DFT results

HSE gives interstitial Co in zinc-blende SiGe (F-43m) (an ordered alloy, charge +1, spin 1, about Td symmetry, nucleus: Ge with 4 Si at 2.40 to 2.44 Å and 1 Co at 2.81 Å, 2.81 Å from the atom with the most spin, mean of 6 alike) (remark: the isotropic part lacks core polarization) a ⁷³Ge principal hyperfine coupling constant of smallest magnitude of -3.98 MHz, a germanium-73 hyperfine tensor eigenvalue with the middle absolute value of -4.46 MHz and a ⁷³Ge A-tensor eigenvalue of largest magnitude of -4.70 MHz.

HSE gives interstitial Mn in diamond-cubic Ge (Fd-3m) (at the measured lattice, charge +2, spin 5/2, about Td symmetry, nucleus: Ge with 4 Ge at 2.44 to 2.45 Å, 5.02 Å from the atom with the most spin, mean of 4 alike) (remark: the isotropic part lacks core polarization) a ⁷³Ge principal hyperfine coupling constant of smallest magnitude of -0.96 MHz, a germanium-73 hyperfine tensor eigenvalue with the middle absolute value of -0.96 MHz and a ⁷³Ge A-tensor eigenvalue of largest magnitude of -1.56 MHz.